compound, symmetry, system, method, remark, result
indium phosphide (InP), F-43m, "Shockley partial with its Burgers vector at 90° to the dislocation line, Burgers vector 1/6⟨112⟩, line along ⟨110⟩, glide plane (111), core structure: glide set, with the single-period reconstruction, dipole array with cores 20 Å apart", dielectric-dependent r2SCAN hybrid on r2SCAN geometries, the same calculation in HSE06 missed its lab check, "energy of the highest occupied state above the bulk valence band maximum, taken over both cores, for a bulk band gap of 1.5 eV 0.60 eV; lowest empty electronic level of the two cores, referenced to the bulk E_v (E_g,bulk = 1.5 eV) 1.35 eV"
nickel silicide (NiSi2), Fm-3m, hydrogen displaced off-center from the silicon lattice site, RPBE + defect scattering theory, not checked against measurements; the real crystal may never be dilute in its defects, residual resistivity per atomic percent in the dilute limit 9.74 μΩ cm per at.%
gaseous CFBr, -, name: bromofluoromethylene, ωB97M-V//ωB97X-D3(BJ), -, proportion of Br 4p character in the vertically ionised molecular orbital 33 %; proportion of C 2p character in the vertically ionised molecular orbital 31 %; proportion of C 2s character in the vertically ionised molecular orbital 23 %; proportion of F 2p character in the vertically ionised molecular orbital 9 %; RMS radius of the orbital vacated by vertical ionization 1.6 Å
2H-WSe2, P63/mmc, interstitial Co, DD-RSH-CAM, -, "nearest-neighbour Co–Se distance, charge state +2 2.33 Å; nearest-neighbour Co–Se distance, charge state +1 2.31 Å; nearest-neighbour Co–Se distance, charge state 0 2.30 Å"